Relaxed structures from a DFT study of the aqueous cleavage of the Nb-N bond of NbO(OH)2-NHNbO(OH)2 (a cluster model of the oxidised surface of a nitride of Nb) by HF2⁻; 3 further explicit waters

They can include metastable forms and fragments. Learned potentials proposed many of the starting structures.

An intermediate (2 F, 12 H, 1 N, 2 Nb and 9 O atoms, charge -1, singlet), relaxed in B3LYP-D4 in a continuum of water:
26
pbc="F F F"
O -0.068 -1.449 0.835
Nb -1.019 0.164 1.721
O -2.446 -1.054 2.313
O -0.14 0.341 3.216
N 0.48 1.191 0.385
Nb 1.02 1.238 -1.768
O 1.57 2.887 -1.881
O 0.14 -1.017 -1.731
O 2.649 0.36 -1.262
F -0.956 1.581 -1.923
F 1.004 0.743 -3.669
O -2.372 0.027 -0.34
O -1.978 1.879 1.715
O 2.595 -1.708 0.491
H -3.069 -1.441 1.679
H 0.022 -1.295 -0.773
H 0.302 2.176 0.606
H 0.762 -1.652 -2.114
H 2.702 -0.45 -0.689
H 1.369 0.986 0.853
H -1.947 0.601 -1.02
H -2.357 -0.863 -0.722
H -0.434 -2.304 1.11
H -2.524 2.136 0.957
H 3.065 -1.458 1.3
H 1.629 -1.621 0.712

An intermediate (2 F, 12 H, 1 N, 2 Nb and 9 O atoms, charge -1, singlet), relaxed in B3LYP-D4 in a continuum of water:
26
pbc="F F F"
O -1.474 -0.274 1.66
Nb -1.71 1.395 0.169
O -1.533 2.638 1.367
O -3.593 0.893 0.355
N 0.435 1.025 -0.111
Nb 2.031 -0.082 1.052
O 1.73 0.677 2.588
O 2.322 -1.094 -1.164
O 3.618 -1.17 1.455
F 3.14 1.279 0.142
F 0.069 -2.305 -1.291
O -1.806 2.431 -1.471
O 0.689 -1.535 1.123
O -1.667 -0.46 -1.328
H -0.988 -1.212 -1.321
H -3.959 0.052 0.043
H 0.531 0.677 -1.069
H 1.48 -1.588 -1.393
H 4.043 -1.677 0.745
H 0.809 1.98 -0.154
H -1.673 3.391 -1.46
H -0.658 -0.861 1.526
H -2.242 -0.862 1.727
H 0.427 -1.97 0.266
H 2.495 -0.488 -1.899
H -2.518 -0.862 -1.556

The products' complex (2 F, 12 H, 1 N, 2 Nb and 9 O atoms, charge -1, singlet), relaxed in B3LYP-D4 in a continuum of water:
26
pbc="F F F"
O -3.424 0.863 1.848
Nb -2.408 0.435 0.497
O -1.259 -0.998 1.257
O -1.075 1.803 0.494
N -3.752 -1.391 -0.043
Nb 2.283 -0.182 -0.391
O 1.413 -0.415 1.337
O 3.761 -1.459 -0.115
O 1.209 -1.146 -1.403
F 3.397 0.696 -1.818
F -3.495 1.176 -0.977
O 3.813 1.15 1.052
O -1.366 -0.421 -1.495
O 1.36 1.644 -0.455
H -1.558 -1.489 2.037
H -0.16 1.772 0.07
H -4.702 -1.112 -0.305
H 4.634 -1.211 0.223
H 4.755 1.138 0.818
H -3.364 -1.902 -0.84
H -3.84 -2.063 0.724
H 3.567 2.089 1.059
H -0.411 -0.705 -1.469
H -1.445 0.165 -2.263
H 0.452 -0.654 1.35
H 1.617 2.219 -1.19

The reactants' complex (2 F, 12 H, 1 N, 2 Nb and 9 O atoms, charge -1, singlet), relaxed in B3LYP-D4 in a continuum of water:
26
pbc="F F F"
O -0.777 -3.674 -0.533
Nb 0 -2.125 -0.409
O 1.827 -2.363 -0.981
O -0.674 3.229 0.68
N -1.633 -0.726 0.114
Nb -1.515 1.473 0.532
O -3.023 1.885 -0.227
O -0.32 1.329 -1.311
O 0.478 -1.861 1.505
F 3.376 -0.196 -1.454
F 2.179 1.562 -0.567
O -0.384 -1.112 -2.143
O 0.603 0.836 1.485
O -2.119 1.133 2.346
H 2.423 -1.601 -1.171
H -0.116 -2.172 2.206
H -2.091 -1.111 0.947
H -0.346 0.419 -1.757
H 1.324 1.057 0.851
H -1.481 0.866 3.027
H 0.645 1.5 -1.134
H 2.835 0.622 -1.048
H 0.656 -0.143 1.627
H 0.202 -1.344 -2.879
H -2.328 -0.812 -0.634
H 0.259 3.33 0.927
